First-principles data

[r2SCAN+rVV10] hydroxylated α-cristobalite SiO₂(101) (single silanols, 4.9 OH/nm²), band of the symmetric Si-C stretch of CH3 bonded to Si (mixed with the symmetric Si-O stretch of O bonded to two Si; one mode per cell) at the reacting site before the step O-SiMe3* + GaMe3 → O-GaMe2* + SiMe4 (earlier: SiMe3(NMe2) binds at O-H and loses NMe2 as HNMe2), simulation cell of 1.6 nm² (remark: less sure, as it couples to atoms that were held): participation of the named motion in the band = 72 %
[r2SCAN+rVV10] Ir(111)-(2×2)-O (fcc hollow, 1/4 ML), band of the skeletal bend at CH bonded to two C and Ru (mixed with the C-C stretch of CH bonded to two C and Ru; the highest in wavenumber of 3 such; one mode per cell) at the reacting site after the step Ru(EtCp)2 → C14H17Ru* + H* (Ru(EtCp)2 dissociates at a C-H bond of an ethyl's CH3), simulation cell of 1.0 nm² (remark: the product may have lower forms): participation of the named motion in the band = 21 %
[r2SCAN+rVV10] β-Si₃N₄(0001) with NH₂ and NH coverages of 6.0 and 6.0 nm⁻², band of the antisymmetric deformation of CH3 bonded to C (4 modes per cell) at the reacting site after the step Ru(dmbd)(CO)3 → Ru(dmbd)(CO)2* + CO (dmbd = 2,3-dimethylbutadiene), simulation cell of 1.5 nm² (remark: the product may have lower forms): participation of the named motion in the band = 75 %